Simulation summary

γ-gallium selenide (No. 160), Se_i⁰ defect, Se-rich environment, 28 atoms per supercell
functional: LDA
remark: doubtful: it includes the strain energy of another functional's geometry
ΔE_f: 0.86 eV

AlO6Sc3 (No. 146)
functional: PBE
ΔH_f: -3.35 eV/atom

C4Si3Ti (No. 160), H_i⁰ defect, 32-site supercell
functional: PBE
remark: doubtful
net spin magnetic moment per cell: 0.004 μ_B
largest on-site spin moment: 0.001 μ_B

Ru2TiW(110) surface (No. 123), 6.3 Å slab
functional: r2SCAN
work function φ: 4.59 eV

Bi2SeTe2 (No. 160), two-dimensional structure, 2-layer stack
functional: PBE+D3
remark: doubtful
E_vac − E_VBM: 5.62 eV

Sr2N (strontium subnitride) (No. 166), (11-20) facet, 9.5 Å slab
functional: r2SCAN+D3(BJ)
work function φ: 2.18 eV

GeO4Si (No. 31)
functional: LDA
remark: doubtful: it includes the strain energy of another functional's geometry
ΔH_f: -2.57 eV/atom

Co4Fe7Ni3 (No. 123), Cu_Fe defect (site 3 of 4), 14.3% Cu doping
functional: r2SCAN
near-Fermi-level density of states (DOS, window half-width ≈ 0.4 eV): 0.642 states/eV per atom
DOS spin polarization near E_F: -58.07 %
net spin magnetic moment per cell: 27.1 μ_B
largest on-site spin moment: 3.075 μ_B